Computed values

We ran r2SCAN+rVV10 on KBF4 (potassium borofluoride) [I-42m] and found that its ΔE_f is -3.25 eV/atom. In experiments on KBF4 (Pnma), the formation enthalpy is -1887 kJ/mol (single crystal, 298 K, reaction calorimetry). When double perovskite TaScBa2O6 [Fm-3m] is calculated with hybrid DFT (HSE06), the ΔE_f is -3.32 eV/atom. When HgAgPd2 [I4/mmm] is calculated with DFT (r2SCAN), the ΔE_f is -0.19 eV/atom. When Na5CuO2Te [P4/mmm] is calculated with DFT (r2SCAN), the ΔE_f is -1.23 eV/atom. We ran DFT (r2SCAN) on Cd3SrLi2 [P6/mmm] and found that its ΔE_f is -0.26 eV/atom. When BiSF [Pnma] is calculated with r2SCAN+rVV10, the ΔE_f is -1.44 eV/atom. We ran r2SCAN+rVV10 on Zr2MgCF4 [R-3m] and found that its ΔE_f is -2.95 eV/atom. We ran DFT (r2SCAN) on SnCo3MnV [P-3m1] and found that its ΔE_f is -0.14 eV/atom. When PbBa2 [I4/mmm] is calculated with r2SCAN+rVV10, the ΔE_f is -0.59 eV/atom. In experiments on PbBa2 (Pnma), the formation enthalpy is -201 kJ/mol. When Re2Ta [P-3m1] is calculated with DFT (r2SCAN), the ΔE_f is -0.11 eV/atom. We ran r2SCAN+rVV10 on Pt7Pr5Sr2 [Cmcm] and found that its ΔE_f is -1.07 eV/atom. When MgGaF3 [R3m] is calculated with r2SCAN+rVV10, the ΔE_f is -2.92 eV/atom. When PdBe2S3 [P42/mmc] is calculated with DFT (r2SCAN), the ΔE_f is -0.95 eV/atom. We ran DFT (r2SCAN) on Nb3B2 [P4/mbm] and found that its ΔE_f is -0.71 eV/atom. We ran DFT (r2SCAN) on PdBeF4 [I-4] and found that its ΔE_f is -2.37 eV/atom. We ran r2SCAN+U on MoCrF6 [R-3] and found that its ΔE_f is -2.92 eV/atom. When SnCs2H2F4 [I4/mmm] is calculated with r2SCAN+rVV10, the ΔE_f is -2.13 eV/atom. When Tl2S (dithallium sulfide) [P63mc] is calculated with DFT (r2SCAN), the ΔE_f is -0.43 eV/atom. As measured, Tl2S (anti-CdI2 type) has a formation enthalpy of -0.335 eV/atom. We ran vdW-DF3-opt2 on TaSeS [P3m1] and found that its ΔE_f is -0.95 eV/atom. When Cd2SiF6 [R3m] is calculated with DFT (r2SCAN), the ΔE_f is -2.64 eV/atom. We ran r2SCAN+rVV10 on GaO (gallium(II) oxide) [P63/mmc] and found that its ΔE_f is -1.65 eV/atom. We ran r2SCAN+rVV10 on Tl2Y2C [P-3m1] and found that its ΔE_f is -0.46 eV/atom. We ran DFT (PBEsol) on L10 TiGa [P4/mmm] and found that its ΔE_f is -0.52 eV/atom. When beta-antimony(III) bromide is calculated with r2SCAN+rVV10, the ΔE_f is -0.66 eV/atom. When SbBr3 (orthorhombic) is measured, the formation enthalpy is -259.4 kJ/mol (298 K). When Li2TeO4 (lithium tellurate) [C2/m] is calculated with DFT (r2SCAN), the ΔE_f is -1.64 eV/atom. When TaCO4 [Cmmm] is calculated with r2SCAN+rVV10, the ΔE_f is -2.26 eV/atom. We ran DFT (r2SCAN) on HgSr5Ge2 [I4/mcm] (nonmagnetic calculation) and found that its ΔE_f is -0.58 eV/atom. When Re2Pt [P63/mmc] is calculated with DFT (r2SCAN), the ΔE_f is -0.11 eV/atom. When TiTa6W [R3m] is calculated with r2SCAN+rVV10, the ΔE_f is 0.01 eV/atom. When Na3O [P-3m1] is calculated with r2SCAN+rVV10, the ΔE_f is -0.94 eV/atom. We ran hybrid DFT (HSE06) on BiPb3LiO5 [Cm] and found that its ΔE_f is -1.10 eV/atom. When BiLiS2 [P4/nmm] is calculated with r2SCAN+rVV10, the ΔE_f is -0.79 eV/atom.